DFT results

When PbAmI4 (space group No. 12) is calculated with r²SCAN+rVV10, the energy of formation is -1.2 eV per atom.

We ran r²SCAN on Y3Au7Ga4 (space group No. 12) and found that its energy of formation is -0.7 eV per atom.